Computed values

clean ruthenium (0001) surface, reaction [C2H5S]* + Hf(NMe2)4 → NMe2* + [C2H5S]Hf(NMe2)3 (Hf(NMe2)4 = tetrakis(dimethylamido)hafnium) at a full inhibitor layer of diethyl sulfide (bound by Et2S → C2H5S* + C2H5*; 2.5 per nm²), 1.57 nm² slab cell, gas phase at 10 Pa; transition-state theory on optB88-vdW//r²SCAN+rVV10 (remark: not checked against measurements; no saddle was found; the products lie above the transition state; with estimated vibrations); log10 of the net rate per site in s⁻¹, ignoring competing reactions (150 °C) -17.1; log10 of the net rate per site in s⁻¹, ignoring competing reactions (250 °C) -13.2; log10 of the net rate per site in s⁻¹, ignoring competing reactions (350 °C) -10.6
O diffusion along the coincidence interface of Mo(110) with Ti-terminated TiN(111), matched at 14:13 surface cells, rotated by 0.8°, TiN strained by 0.2% and -2.7%; r2SCAN (remark: this method missed its lab check; an idealized interface; the saddle lies below the minimum in this method, so it's no true barrier); activation energy in the easiest direction minus the bulk's 1.77 eV; activation energy in the easiest direction minus the bulk's, plus the segregation energy -1.58 eV
rutile TiO2 with 1 Hf for Ti in 8 formula units, (110) film clamped to the lattice of SnO2, space group Cm, the ideal rutile cell's axes a ≤ b; LDA (remark: the same calculation in PBEsol on the r2SCAN+rVV10 structure missed its lab check; functionals give different space groups; for one orientation of the dopants); optical permittivity along a 6.52; optical permittivity along b 6.52; optical permittivity along c 7.15
SiH2 adsorbed on Si-terminated tetragonal WSi2(112); rev-vdW-DF2; shortest bond from adsorbate Si to surface Si 2.27 Å; shortest bond from adsorbate Si to surface W 2.61 Å; Si-H bond length within the adsorbate 1.50 Å
aqueous conversion of [Zn(NO3)2(H2O)4] (octahedral, singlet, ligand bound by 2 O) to [Zn(NO3)2(H2O)2] (tetrahedral, singlet, ligand bound by 2 O), balanced by liquid water; ligand, in any protonation state: nitrate; ωB97M-V/SMD//B3LYP-D4 with 12 explicit outer waters and a learned potential's vibrations (remark: not checked against measurements; unsure by about 10 kJ/mol); standard Gibbs energy change at 25 °C 31.0 kJ/mol
adlayer of MeCp on Si-terminated ZrSi2(021) (axes c < a < b), in-plane cell area 1.53 nm²; optB88-vdW//rev-vdW-DF2 (remark: not checked against measurements); mean formation energy per adsorbate (4.6 per nm², against CH4(g) and H2(g)) 6.02 eV
OH-terminated amorphous SiO₂ (4.1 OH nm⁻²), reaction [CHO2]* + Ru(tmm)(CO)3 → [CHO2]Ru(tmm)(CO)2* + CO (Ru(tmm)(CO)3 = tricarbonyl(trimethylenemethane)ruthenium) at a full inhibitor layer of HCOOH (bound by HCOOH + OH* → CHO2* + H2O; 4.1 per nm²), A = 1.45 nm² per cell; r²SCAN+rVV10 (remark: not checked against measurements; one patch of a glass that a learned potential made; the separated products may be too high; the slab has a lower form); reaction energy (from the separated reactants to the separated products) 1.24 eV
Sn_Ta substitutional defect in amorphous Ta₃₆Si₁₄N₅₀, averaged over sites; r2SCAN (remark: not checked against measurements; a learned potential made the glass; the glass settled further at some sites; only 1 site gave a value); substitution energy (against bulk Sn and bulk Ta) 3.13 eV
gaseous [MgBr2]2, name: magnesium dibromide dimer; ωB97X-D3(BJ); Mg-Mg distance 3.290 Å; shortest Mg-Br distance 2.320 Å
TiF* on Si-terminated C54-TiSi₂(111); rev-vdW-DF2; shortest bond from adsorbate Ti to surface Si 2.58 Å; shortest bond from adsorbate Ti to surface Ti 2.75 Å; Ti-F bond length within the adsorbate 1.79 Å
(001)-oriented tetragonal SrTiO₃ with a clean SrO-terminated surface, etch step CH3F(g) → CH3 (on 1 O) + F (on 2 Sr) (CH3F breaking its C-F bond), surface area of 1.21 nm² per cell; HSE06-D3(BJ)//r²SCAN+rVV10 (remark: not checked against measurements); adsorption energy before reaction (negative if bound) -0.45 eV; reaction energy (from the separated reactants to the product) -1.72 eV
[BF(OH)₂] (solvent: water), trigonal planar, singlet; ωB97M-V/SMD//B3LYP-D4 with no outer waters; Wiberg bond order from B to F 0.82; Wiberg bond order from B to hydroxide 1.02
the reaction PO* → O* + P* on Al/Ir-terminated IrAl(110); r²SCAN+rVV10//rev-vdW-DF2 (remark: the same calculation in rev-vdW-DF2 missed its lab check); activation barrier from the adsorbed reactant 0.62 eV
H interstitial in amorphous In-Ga-Zn-O (In:Ga:Zn = 3:2:1), averaged over sites; HISS (remark: a learned potential made the glass; not checked against measurements); transition level below conduction band (+1/-1, counting only the hydride at -1) -0.66 eV
WCl₆ on a free-standing MoS₂ monolayer, molecular adsorption, coverage 0.72 nm⁻²; r²SCAN+rVV10; net Bader charge on the adsorbate -0.07 e; vacuum level shift on adsorption 0.15 eV
dissociative electron capture by gaseous RuCl₃(NH₂) to form the RuCl₃⁻ anion and neutral NH₂; B2GP-PLYP-D3(BJ)//ωB97X-D3(BJ) (remark: not checked against measurements); thermochemical threshold energy at 0 K -0.98 eV
pair of neutral Hf and Au atoms in vacuum, lowest-energy state found, zero impact parameter, as a function of c.m. collision energy; scalar-relativistic r²SCAN (remark: not checked against measurements); distance of closest approach (at 300 eV) 0.998 Å; distance of closest approach (at 1000 eV) 0.767 Å; distance of closest approach (at 3000 eV) 0.582 Å
SiO2 on Si(001) under 1.5% biaxial tension, O dangling bond (backed by one Si) (charge -1; 5.5 Å into the amorphous SiO2 from the interface; nearest its centre are O at 0.0 Å, Si at 1.5 Å and O at 2.7 Å) in a stack; PBEsol on HSE06 geometries (remark: atoms' shifts narrowly missed their lab check; one small model of the interface); initial-state O 1s binding-energy shift caused by the defect (one atom 0.0 Å from the defect's centre) -3.97 eV; initial-state Si 2p binding-energy shift caused by the defect (one atom 1.5 Å from the defect's centre) -2.46 eV; initial-state O 1s binding-energy shift caused by the defect (one atom 2.7 Å from the defect's centre, the 3rd highest in value of 3 sorts there) -1.51 eV; initial-state O 1s binding-energy shift caused by the defect (one atom 2.7 Å from the defect's centre, the 2nd highest in value of 3 sorts there) -1.43 eV; initial-state O 1s binding-energy shift caused by the defect (one atom 2.7 Å from the defect's centre, the highest in value of 3 sorts there) -1.35 eV; initial-state O 1s binding-energy shift caused by the defect (one atom 2.9 Å from the defect's centre) -1.33 eV
clean TiN(100) surface, reaction [C2H3O2]* + MoOF4 → F* + [C2H3O2]MoOF3* at a full inhibitor layer of acetic acid (bound by AcOH → C2H3O2* + ½ H2; 5.6 per nm²), 1.78 nm² slab cell, gas phase at 10 Pa; transition-state theory on r²SCAN+rVV10 (remark: not checked against measurements; each molecule is taken to wait as the bound ion; its electronic state is in doubt; the adsorbed precursor is ionized, so this holds only at about one per cell; the product can fall back, so it assumes a further step that takes 1 s; with estimated vibrations); log10 of the net rate per site in s⁻¹, ignoring competing reactions (250 °C) -1.5; log10 of the net rate per site in s⁻¹, ignoring competing reactions (400 °C) -4.0; log10 of the net rate per site in s⁻¹, ignoring competing reactions (550 °C) -5.8
monoclinic IGZO in P2/m, no. 10, substitutional Li on the Zn site neighboring substitutional Si on the Ga site (Li_{Zn}–Si_{Ga}), Ga and Zn ordered in rows, charge +1, spin 1/2, about C1 symmetry, nucleus: O with 2 Ga at 1.86 to 2.08 Å and 2 Zn at 2.04 to 2.05 Å, 2.68 Å from the atom with the most spin; r²SCAN on HSE06 geometries; quadrupole coupling eQVzz/h of ¹⁷O -2.60 MHz; net spin on the atom (in its Voronoi cell) 0.048 electrons
BN in F-43m, C on N's site next to a vacancy of B, in its lowest form at each charge; HSE06 (remark: not checked against measurements); relaxation volume (charge -2, Fermi level at the valence band top) 3.2 Å³; relaxation volume (charge -2, Fermi level at the conduction band bottom) 2.2 Å³; slope of the formation energy with tensile biaxial strain in the (001) plane (charge -2, Fermi level at the valence band top) -127 meV/%; slope of the formation energy with tensile strain under uniaxial stress along [110] (charge -2, Fermi level at the valence band top, minimum over orientations) -132 meV/%; slope of the formation energy with tensile strain under uniaxial stress along [110] (charge -2, Fermi level at the valence band top, maximum over orientations) 4 meV/%
(001)-(2×1) surface of Si, clean away from the reaction site, reaction Cl* + H* → HCl(g) (recombinative desorption) at neighbouring atoms of two dimers in one row (Si-Cl and Sn-H), A = 2.36 nm² per surface cell; transition-state theory on r²SCAN+rVV10 (remark: this method missed its lab check on barriers; a state with two lone dangling bonds may have a lower, spin-polarized form; the saddle may be that of another motion); log10 of the rate constant of crossing the barrier in s⁻¹ (400 °C) -0.1; log10 of the rate constant of crossing the barrier in s⁻¹ (600 °C) 3.1; log10 of the rate constant of crossing the barrier in s⁻¹ (800 °C) 5.2; log10 of the rate constant of crossing the barrier in s⁻¹ (1000 °C) 6.6
gas-phase dissociation Hf(OMe)4(OH2) → Hf(OMe)3(OH2) + OCH3; ωB97M-V//ωB97X-D3(BJ) (remark: not checked against measurements); bond dissociation energy at 0 K 5.15 eV
adsorbed NiCl on Ni–Si-terminated NiSi(010) (lattice constants ordered b < a < c); rev-vdW-DF2; shortest bond from adsorbate Ni to surface Si 2.18 Å; shortest bond from adsorbate Ni to surface Ni 2.47 Å; shortest bond from adsorbate Cl to surface Ni 2.36 Å; Ni-Cl bond length within the adsorbate 2.20 Å
silicon-rich hydrogenated amorphous silicon nitride (SiN:H) with 13% H (modelled as Si52N56H16), reaction Si-N + H2 → Si-H + H-N of one molecule with one Si-N bond, at one 1.79 Å bond picked for a low product, with the attacked Si bonded to 3 N and 1 Si, and the leaving N to 3 Si at angles of 111° and 128° to the bond; PBE0-D3(BJ) on r²SCAN+rVV10 geometries (remark: the same calculation in r2SCAN+rVV10 missed its lab check on reaction energies; the glass is a bond-switching model); reaction energy (from the free gas and the empty glass, negative if favourable) -0.95 eV
the gas-phase reaction Sb(OMe)3 + NH3 → Sb(NH2)(OMe)2 + MeOH; r²SCAN-D4//PBE0-D3(BJ) (remark: not checked against measurements); reaction enthalpy at 298 K 32.6 kJ/mol
Si0.5Ge0.5(100)-(2×1), with one H on each dimer atom, reaction SiH3Me → SiH2Me* + H* (opening one of the surface's Si-Ge bonds; SiH3Me = methylsilane), 1.22 nm² cell, gas at 10 Pa; transition-state theory on optB88-vdW//r²SCAN+rVV10 (remark: r2SCAN+rVV10 missed its lab check on sticking probabilities; one random arrangement of the alloy; with estimated vibrations); Arrhenius activation energy of the reaction from the adsorbed state (250 °C) 1.79 eV; log10 of the rate constant of the reaction from the adsorbed state in s⁻¹ (250 °C) -4.4; log10 of the reverse rate constant in s⁻¹ (250 °C) -4.9; log10 of the reaction probability per collision (250 °C) -17.1
Hf_Al in Al₃Sc(111) (Al/Sc-terminated, site depth 4.9 Å); BEEF-vdW on rescaled rev-vdW-DF2 geometries (remark: the same calculation in rev-vdW-DF2 missed its lab check on pure metals); substitution energy (Hf taken from solid Hf, Al returned to solid Al) 1.20 eV
La-doped wurtzite AlN (16.7% of cations replaced), dopants in full columns along [0001], stress-free Al₄₀La₈N₄₈ supercell, coherent polarization reversal via the layered hexagonal structure; r²SCAN+rVV10 (remark: not checked against measurements); switching barrier 348.7 meV per formula unit; energy of the reversed state relative to the start, with the dopants left in place -0.1 meV per formula unit; spontaneous polarization (half the charge switched along c) 120.9 μC/cm²
Cu-doped Σ3 (112)[1-10] symmetric tilt grain boundary of fcc Ir, on Ir sites, solute coverage 2.76 atoms/nm²; r²SCAN + Landauer transport (remark: this method missed its lab check on pure metals' clean boundaries; may not be converged); specific resistance added to the clean boundary's 0.162 fΩ m²; specific resistance 0.737 fΩ m²; mean electron reflection probability 59.6 %; Landauer conductance per area 0.8083 ×10¹⁵ S/m²
monoclinic ZrO₂ of space group P21/c doped with Y (6.25% of cation sites) and Gd (6.25% of cation sites), compensated by vacancies on 3.12% of O sites, relaxed lattice parameters and positions (zero stress), one Zr₂₈Y₂Gd₂O₆₂ SQS, no configurational averaging; HSE06 (remark: not checked against measurements); shortest edge of the pseudocubic cell 5.194 Å; middle edge of the pseudocubic cell 5.226 Å; longest edge of the pseudocubic cell 5.348 Å
germanium, H interstitial (Hᵢ), overall spin moment 0 μB when the defect charge is +1, 1 μB when it is 0; HSE06 (remark: one charge is never the lowest (negative U); such values missed their lab check); relaxation energy (charge +1, from the geometry of charge 0) 0.03 eV; Huang Rhys factor (charge +1, from the geometry of charge 0) 1.6; effective phonon energy (charge +1, along the +1/0 configuration coordinate) 17 meV; effective phonon energy (charge 0, along the +1/0 configuration coordinate) 14 meV; emission width at 0 K (hole capture at charge 0) 0.06 eV